Simulation summary

Compound	Space group	System	Functional	Remark	Result
gaseous Ru(NH2NH)Cl3	-	-	PW6B95-D3(BJ)//ωB97X-D3(BJ)	-	energy of the singlet relative to the triplet 8.5 kJ/mol; energy of the quintet relative to the triplet 43.6 kJ/mol
α-Al2O3	R-3c	Cl-Ga pair (ClO–GaAl), charge +2, spin 1/2, about C1 symmetry, nucleus: Al with 6 O at 1.83 to 1.98 Å, 1.94 Å from the atom with the most spin	PBEsol on HSE06 geometries	-	net spin on the atom (in its Voronoi cell) -0.002 electrons
zircon-type HfSiO4	-	Hf-site Pt (PtHf)	r²SCAN with HSE06 band edges	spin-orbit coupling matters here, and is left out; less sure for a partly filled d or f shell; an unsure finite-size correction; the host's gap may be too narrow	transition level above valence band (-2/-4) 5.52 eV; transition level below conduction band (-2/-4) 1.72 eV
aqueous conversion of [Fe(C3H2O4)3]³⁻ (octahedral, sextet, ligand bound by 6 carboxyl O) to [Fe(C3H2O4)3(H2O)]³⁻ (octahedral, sextet, ligand bound by 5 carboxyl O)	-	balanced by liquid water; ligand, in any protonation state: malonate	LC-ωPBE-D3(BJ)/SMD//B3LYP-D4 with no outer waters	not checked against measurements	standard Gibbs energy change at 25 °C 34.5 kJ/mol
pristine GaN(10-10)	-	surface Ga atom (bonded to 3 N, and to As of the adsorbate; 0.1 Å below the adsorbate-free surface's top heavy atom) beside intact adsorbed AsH3, coverage = 1.01/nm2	HSE06 ΔSCF on r²SCAN+rVV10 geometries	its lab check passed, but had no case like this; its calibration, in a metal, may not carry over	core-level Ga 2p3/2 binding energy (from the vacuum level of the adsorbate-free surface, calibrated to one measured line) 1121.97 eV
a parallel bilayer of GaS midway between AbbA BccB and AbbA CaaC stacking	-	at +4% biaxial strain, sites lettered from the bottom, anions in capitals	LDA	not checked against measurements	energy relative to AbbA BccB stacking 18.07 meV per unit cell; interlayer spacing between the facing atomic planes 3.083 Å
the aqueous cleavage of the Si-O bond of Si(OH)2F-OSi(OH)3 (a cluster model of SiO2) by H3PO4	-	no further explicit waters, etchant at 1 mol/L, associative path	ωB97M-V/SMD//B3LYP-D4	this method missed its lab check	gas-phase electronic part of the Gibbs energy barrier at 25 °C -45.4 kJ/mol; continuum solvation part of the Gibbs energy barrier at 25 °C 46.8 kJ/mol; zero-point part of the Gibbs energy barrier at 25 °C 3.2 kJ/mol; thermal enthalpy part of the Gibbs energy barrier at 25 °C -4.1 kJ/mol; entropic (-TΔS) part of the Gibbs energy barrier at 25 °C 60.6 kJ/mol
second intermediate along the reaction coordinate for Si–O cleavage by OH⁻ in water (SiO2 modeled as a SiF3-OSi(OH)3 cluster)	-	2 further explicit waters, etchant at 1 mol/L, associative path; at this point: adduct	ωB97M-V/SMD//B3LYP-D4	-	Si-O Wiberg bond order (bond to the leaving group) 0.57; intrinsic atomic orbital charge on the central Si 1.95 e; intrinsic atomic orbital charge on the leaving O -1.04 e
HfO2	Pca2_1	Hf-site In (InHf), charge -2, spin 1/2, about C1 symmetry, nucleus: O with 3 Hf at 2.05 to 2.14 Å, 2.55 Å from the atom with the most spin	r²SCAN on HSE06 geometries	this charge is never the stable one; the electron may be partly the host's own; in a test radical the isotropic part was over 25% off the all-electron value	isotropic ¹⁷O hyperfine coupling a -63.9 MHz; axial ¹⁷O hyperfine coupling b (A∥ = a + 2b) -3.65 MHz
amorphous TiO2	-	reaction Ti-O + CH3OH → Ti-OCH3 + H-O of one molecule with one Ti-O bond, at one 1.84 Å bond picked for a low transition state, with the attacked Ti bonded to 6 O, and the leaving O to 2 Ti at an angle of 101° to the bond	transition-state theory on r²SCAN+rVV10	not checked against measurements; a learned potential made the glass; other bonds change too; may be several orders of magnitude too high; the search is unsure in glasses with a metal; includes a lasting rearrangement of the glass; no tunnelling or back reaction	log10 of the rate per bond in s⁻¹ (in equilibrium with the gas at 1 bar, 25 °C) -1.7
Ni	Fm-3m	step running along the [010] direction on the (100) facet, no reconstruction, monolayer-high, from the (401) vicinal surface with 6.9 Å wide terraces	LDA on rescaled PBEsol geometries	the same calculation in r2SCAN+rVV10 missed its lab check	step formation energy per period 425 meV; step formation energy per length 124.2 meV/Å
diamond-cubic Ge	Fd-3m	C–vacancy pair (CGe–VGe), at the measured lattice, charge -3, spin 1/2, about Cs symmetry, nucleus: Ge with 4 Ge at 2.45 to 2.49 Å, 3.54 Å from the atom with the most spin, mean of 2 alike	HSE06	the isotropic part lacks core polarization	isotropic ⁷³Ge hyperfine coupling a -15.8 MHz; axial ⁷³Ge hyperfine coupling b (A∥ = a + 2b) -2.80 MHz
rock-salt MgO	-	Ga-Na pair (GaMg–NaMg), charge -1, spin 1/2, about C2v symmetry, nucleus: Ga with 6 O at 2.08 to 2.29 Å, part of the defect and with the most spin	PBEsol on HSE06 geometries	this charge is never the stable one	net spin on the atom (in its Voronoi cell) 0.316 electrons
reaction Ta(Cp)* + H* → Ta* + CpH* on N-terminated ε-TaN(10-11)	-	-	RPBE//rev-vdW-DF2	only an estimate, as no saddle converged	activation barrier from the separately adsorbed reactants 4.09 eV
P21/c monoclinic phase of ZrO2 with C dopants at 1.56% of anion sites and charge-neutralizing O vacancies at 1.56% of sites	-	Zr32CO62 periodic cell, no epitaxial constraint, relaxed lattice	r²SCAN+rVV10	-	density 5.775 g/cm³; effective polar phonon frequency 351 cm-1
Zr	P6_3/mmc	vacancy-mediated migration of Ir, replacing zirconium, with a zirconium-site vacancy as its partner	r2SCAN	this method missed its lab check on differences between solutes	activation energy of diffusion with equilibrium vacancies 3.07 eV; activation energy of diffusion at a fixed vacancy concentration 0.78 eV